Computed values

formula  space group  system  functional  result  experiment
KNbS5  P21/c, monoclinic  -  r2SCANh  energy of formation -0.96 eV/atom  -
cadmium gallate spinel  -  -  DFT (r2SCAN)  density 6.57 g/cm³; energy above competing phases -12 meV/atom; cohesive energy 4.45 eV/atom  density = 6.62 g/cm³ (spinel, X-ray density)
Ti2Ni-type Mg2Pd (331)  -  -  DFT (r2SCAN)  surface energy 1.11 J/m2  -
HfTa2C3  P-3m1, trigonal  -  DFT (r2SCAN)  density 13.84 g/cm³; energy above competing phases -2 meV/atom; states at Fermi level 0.24 per eV per atom  -
lithium metaplumbate (Li2PbO3)  C2/c, monoclinic  -  hybrid DFT (HSE06)  calculated least direct gap 3.16 eV; calculated band gap with spin-orbit coupling 3.16 eV; density 6.91 g/cm³; energy above competing phases 10 meV/atom  -
ThAuAl2  Cmcm  -  DFT (r2SCAN)  energy of formation -0.70 eV/atom  -
TlWSbO6  Ima2, orthorhombic  -  r2SCAN+rVV10  density 7.43 g/cm³; energy above competing phases -33 meV/atom; cohesive energy 5.27 eV/atom  -
Ca2N  R-3m  -  r2SCAN, with independent particles  film's extinction coefficient k at 193 nm 0.91; film's refractive index n at 193 nm 1.46  -
Li3CdIn  R3m, rhombohedral  -  DFT-PBEsol  calculated band gap 0.00 eV  -
CdZn3Te4  P-43m, cubic  -  hybrid DFT (HSE06)  calculated band gap 2.04 eV  -
LaCu4Al  Cmmm, orthorhombic  -  DFT (r2SCAN)  shear modulus 44 GPa; Young's modulus 115 GPa  -
NbO(AsO4)  P4/n, tetragonal  -  hybrid DFT (HSE06)  calculated band gap 4.84 eV  -
chalcopyrite CuAlSe2  I-42d  -  r2SCAN+rVV10, quasi-harmonic to first order  thermal expansion along c at 300 K by r2SCAN 4.8 10⁻⁶/K  -
Mg2InSbO6  R3, rhombohedral  -  DFT (r2SCAN)  net moment 0.00 μB/atom  -
lutetium pyrogermanate (Lu2Ge2O7)  C2/m, monoclinic  -  DD-RSH-CAM with spin-orbit coupling  calculated band gap 7.66 eV  -
CaPtZn2  Cmcm, orthorhombic  spin-orbit: if heavy  the Boltzmann equation for a metal (r2SCAN, scaled by Ziman's formula, with PBEsol's spin-orbit correction)  phonon-limited resistivity at 77 K by Ziman's formula in r2SCAN, with any correction for spin-orbit coupling 8.31 μΩ cm  -
ErMoO4Br  P-1  -  Boltzmann equation in r2SCAN  share of the lattice thermal conductivity that is tunnelling between modes at 300 K by the Boltzmann equation in r2SCAN 22.98 %; ratio of the best direction's lattice thermal conductivity to the worst's at 300 K by the Boltzmann equation in r2SCAN 1.69; lattice thermal conductivity in its worst direction at 300 K by the Boltzmann equation in r2SCAN 0.96 W/(m K); mean width of the phonons, as a share of their frequency, at 300 K by the Boltzmann equation in r2SCAN 3.18 %; mean lattice thermal conductivity in r2SCAN at 300 K 1.28 W/(m K)  -
SrScPt  P4/nmm, tetragonal  -  DFT (r2SCAN)  volume 27.1 Å³/atom  -
Ba2Ca2P2O  I4/mmm  -  r2SCAN+rVV10  energy of formation -1.94 eV/atom  -
Ca2Au7Al3 (100)  P2/m, monoclinic  same facet, different termination  DFT (r2SCAN)  surface energy 0.89 J/m2  -
Bi4Se5S  C2/m, monoclinic  -  r2SCAN+rVV10  net moment 0.00 μB/atom  -
bismuth tetratitanate (Bi2Ti4O11)  C2/c, monoclinic  -  DFT (r2SCAN)  shear modulus 68 GPa; Young's modulus 172 GPa  -
La4Co2Sn5  C2/m  (20-1) surface  DFT (r2SCAN)  surface energy 0.82 J/m2  -
Y11Ge10 (111)  I4/mmm, tetragonal  -  DFT (r2SCAN)  surface energy 1.24 J/m2  -